{"formula": "Au4Mg2Y3", "sg": "Amm2", "xc": "DFT-r2SCAN", "4d orbital population per Y atom (occupied states)": 2.2, "occupied Y 4d band center relative to the Fermi level [eV]": -2.34, "5d orbital population per Au atom (occupied states)": 9.6, "occupied Au 5d band center relative to the Fermi level [eV]": -5.07}
{"formula": "ScCaAs", "sg": "P4/nmm", "xc": "DFT-r2SCAN", "3d orbital population per Sc atom (occupied states)": 2.0, "occupied Sc 3d band center relative to the Fermi level [eV]": -1.21, "4s orbital population per As atom (occupied states)": 1.7, "occupied As 4s band center relative to the Fermi level [eV]": -11.01, "4p orbital population per As atom (occupied states)": 4.5, "occupied As 4p band center relative to the Fermi level [eV]": -3.01}
{"formula": "Na5AsS4Cl2", "sg": "Amm2", "xc": "r²SCAN+rVV10", "4s orbital population per As atom (occupied states)": 1.4, "normalized first moment of the occupied As 4s projected density of states about the VBM [eV]": -12.68, "4p orbital population per As atom (occupied states)": 2.7, "3p orbital population per S atom (occupied states)": 4.8, "normalized first moment of the occupied S 3p projected density of states about the VBM [eV]": -1.58, "3p orbital population per Cl atom (occupied states)": 5.8}
{"formula": "Ir4Pr3Ge13", "sg": "Pm-3n", "xc": "DFT-r2SCAN", "5d orbital population per Pr atom (occupied states)": 2.3, "occupied Pr 5d band center relative to the Fermi level [eV]": -3.53, "5d orbital population per Ir atom (occupied states)": 8.0, "occupied Ir 5d band center relative to the Fermi level [eV]": -3.58, "4s orbital population per Ge atom (occupied states)": 1.5, "occupied Ge 4s band center relative to the Fermi level [eV]": -8.62}
{"formula": "Cu8CaP4", "sg": "I4/m", "xc": "DFT-r2SCAN", "3d orbital population per Cu atom (occupied states)": 9.7, "occupied Cu 3d band center relative to the Fermi level [eV]": -3.42, "3p orbital population per P atom (occupied states)": 4.3, "occupied P 3p band center relative to the Fermi level [eV]": -4.11}
{"formula": "C16H11Cl2CuN3O2", "sg": "P-1", "xc": "r²SCAN+rVV10", "3d orbital population per Cu atom (occupied states)": 9.3, "normalized first moment of the occupied Cu 3d projected density of states about the VBM [eV]": -2.10, "2p orbital population per C atom (occupied states)": 2.7, "normalized first moment of the occupied C 2p projected density of states about the VBM [eV]": -5.30, "2p orbital population per O atom (occupied states)": 4.4, "normalized first moment of the occupied O 2p projected density of states about the VBM [eV]": -4.39}
{"formula": "Rh2FeZr3", "sg": "P4/mmm", "xc": "DFT-r2SCAN", "4d orbital population per Zr atom (occupied states)": 3.0, "occupied Zr 4d band center relative to the Fermi level [eV]": -2.69, "3d orbital population per Fe atom (occupied states)": 6.9, "occupied Fe 3d band center relative to the Fermi level [eV]": -1.86, "4d orbital population per Rh atom (occupied states)": 8.3, "occupied Rh 4d band center relative to the Fermi level [eV]": -3.25}
{"formula": "InBiCaBr6", "sg": "P-31c", "xc": "r²SCAN+rVV10", "4p orbital population per Br atom (occupied states)": 5.5, "normalized first moment of the occupied Br 4p projected density of states about the VBM [eV]": -2.45}
{"formula": "Ni2AgSe3", "sg": "P-3m1", "xc": "DFT-r2SCAN", "4d orbital population per Ag atom (occupied states)": 9.9, "occupied Ag 4d band center relative to the Fermi level [eV]": -3.83, "3d orbital population per Ni atom (occupied states)": 8.7, "occupied Ni 3d band center relative to the Fermi level [eV]": -1.87, "4p orbital population per Se atom (occupied states)": 4.5, "occupied Se 4p band center relative to the Fermi level [eV]": -3.42}
{"formula": "Y2ZrInN", "sg": "P4/mmm", "xc": "DFT-r2SCAN", "5p orbital population per In atom (occupied states)": 2.5, "occupied In 5p band center relative to the Fermi level [eV]": -2.02, "2p orbital population per N atom (occupied states)": 4.1, "occupied N 2p band center relative to the Fermi level [eV]": -4.34}
{"formula": "Ni2Y2B2CN", "sg": "P4mm", "xc": "DFT-r2SCAN", "4d orbital population per Y atom (occupied states)": 1.7, "occupied Y 4d band center relative to the Fermi level [eV]": -3.49, "3d orbital population per Ni atom (occupied states)": 8.8, "occupied Ni 3d band center relative to the Fermi level [eV]": -2.55, "2p orbital population per B atom (occupied states)": 2.4, "occupied B 2p band center relative to the Fermi level [eV]": -4.67}
{"formula": "MnGdGe", "sg": "Pnma", "xc": "DFT-r2SCAN", "4s orbital population per Ge atom (occupied states)": 1.4, "occupied Ge 4s band center relative to the Fermi level [eV]": -8.99, "4p orbital population per Ge atom (occupied states)": 3.4, "occupied Ge 4p band center relative to the Fermi level [eV]": -2.70}
{"formula": "CaMn3Ge2", "sg": "P63/mmc", "xc": "DFT-r2SCAN", "3d orbital population per Mn atom (occupied states)": 5.6, "occupied Mn 3d band center relative to the Fermi level [eV]": -3.32, "4s orbital population per Ge atom (occupied states)": 1.6, "occupied Ge 4s band center relative to the Fermi level [eV]": -8.86, "4p orbital population per Ge atom (occupied states)": 3.8, "occupied Ge 4p band center relative to the Fermi level [eV]": -2.81}
{"formula": "Cu2Hf4AsP", "sg": "Pm", "xc": "DFT-r2SCAN", "5d orbital population per Hf atom (occupied states)": 3.2, "occupied Hf 5d band center relative to the Fermi level [eV]": -2.30, "3d orbital population per Cu atom (occupied states)": 9.6, "occupied Cu 3d band center relative to the Fermi level [eV]": -3.90, "4s orbital population per As atom (occupied states)": 1.5, "occupied As 4s band center relative to the Fermi level [eV]": -12.43}
{"formula": "CrInCuS4", "sg": "Imma", "xc": "DFT-r2SCAN", "3d orbital population per Cu atom (occupied states)": 9.6, "occupied Cu 3d band center relative to the Fermi level [eV]": -2.15, "5s orbital population per In atom (occupied states)": 0.9, "occupied In 5s band center relative to the Fermi level [eV]": -6.43, "5p orbital population per In atom (occupied states)": 1.6, "3d orbital population per Cr atom (occupied states)": 4.7}
{"formula": "IrCa2Sr", "sg": "Cmcm", "xc": "DFT-r2SCAN", "5d orbital population per Ir atom (occupied states)": 8.9, "occupied Ir 5d band center relative to the Fermi level [eV]": -1.80}
{"formula": "Ir2Ca2Si", "sg": "C2/c", "xc": "DFT-r2SCAN", "5d orbital population per Ir atom (occupied states)": 8.4, "occupied Ir 5d band center relative to the Fermi level [eV]": -2.69, "3p orbital population per Si atom (occupied states)": 3.0, "occupied Si 3p band center relative to the Fermi level [eV]": -3.91}
{"formula": "La2Ni4Al3", "sg": "Cmce", "xc": "DFT-r2SCAN", "5d orbital population per La atom (occupied states)": 2.5, "occupied La 5d band center relative to the Fermi level [eV]": -2.71, "4f orbital population per La atom (occupied states)": 0.2, "occupied La 4f band center relative to the Fermi level [eV]": -1.81, "3d orbital population per Ni atom (occupied states)": 8.9, "occupied Ni 3d band center relative to the Fermi level [eV]": -2.05}
{"formula": "BiScO4", "sg": "Cmmm", "xc": "DFT-r2SCAN", "2p orbital population per O atom (occupied states)": 5.0, "normalized first moment of the occupied O 2p projected density of states about the VBM [eV]": -2.13}
{"formula": "HfRb2Br4Cl2", "sg": "C2/m", "xc": "r²SCAN+rVV10", "4p orbital population per Rb atom (occupied states)": 6.0, "normalized first moment of the occupied Rb 4p projected density of states about the VBM [eV]": -9.21, "5d orbital population per Hf atom (occupied states)": 2.5, "4p orbital population per Br atom (occupied states)": 5.5, "normalized first moment of the occupied Br 4p projected density of states about the VBM [eV]": -1.39, "3p orbital population per Cl atom (occupied states)": 5.5}
{"formula": "hexagonal lithium cadmium borate", "xc": "DFT-r2SCAN", "4d orbital population per Cd atom (occupied states)": 9.9, "normalized first moment of the occupied Cd 4d projected density of states about the VBM [eV]": -6.67, "2p orbital population per B atom (occupied states)": 1.1, "normalized first moment of the occupied B 2p projected density of states about the VBM [eV]": -4.45, "2p orbital population per O atom (occupied states)": 5.1, "normalized first moment of the occupied O 2p projected density of states about the VBM [eV]": -2.88}
{"formula": "Re2LaSi2", "sg": "Imma", "xc": "DFT-r2SCAN", "3p orbital population per Si atom (occupied states)": 2.9, "occupied Si 3p band center relative to the Fermi level [eV]": -3.63}
{"formula": "Ga2Ni2CaB", "sg": "P4/mmm", "xc": "DFT-r2SCAN", "2p orbital population per B atom (occupied states)": 2.6, "occupied B 2p band center relative to the Fermi level [eV]": -3.87}
{"formula": "NbPd4Pt2", "sg": "P1", "xc": "DFT-r2SCAN", "4d orbital population per Nb atom (occupied states)": 3.9, "occupied Nb 4d band center relative to the Fermi level [eV]": -3.53, "4d orbital population per Pd atom (occupied states)": 9.2, "occupied Pd 4d band center relative to the Fermi level [eV]": -3.07, "5d orbital population per Pt atom (occupied states)": 9.0, "occupied Pt 5d band center relative to the Fermi level [eV]": -3.34}